crystal; symmetry; system; method; result
GaAl₂Sb₂As; #44; +1.5% biaxial strain parallel to (001); HSE06@PBE; calculated Eg (direct) 1.081 eV
GeBi3SbTe7; P3m1; -; rev-vdW-DF2; effective mass of electrons 0.12 m_0
SbAlNAs; P3m1; on the lattice of GaAlNAs; DFT (PBE); calculated VBM–CBM gap 0.00 eV
KScHf2O6; Amm2; -; r2SCAN meta-GGA; harmonic mean of the directional hole effective masses 1.755 m_0
MgZnO₂; #26; -; r2SCAN meta-GGA; effective mass of electrons 0.30 m_0
RhPtAl₂; #123; -2.25% biaxial strain parallel to (001); PET-MAD-S 1.6 (machine-learned potential); "E(ε) − E(0) 4.518 meV/atom; avg. in-plane stress (+ = tension) -0.369 GPa"
rutile GeO2; P42/mnm; -1.6% uniaxial strain along [100]; SevenNet-l3i5 (machine-learned potential); lowest Γ-point phonon frequency excluding acoustic modes (imaginary reported as negative) 156.2 1/cm
AuAlNBr; #160; -; DFT-LDA; "average DOS within approximately ±0.2 eV of the Fermi level 0.450 states/eV per atom; mean Fermi velocity ⟨vF⟩ 2.948 10⁵ m/s"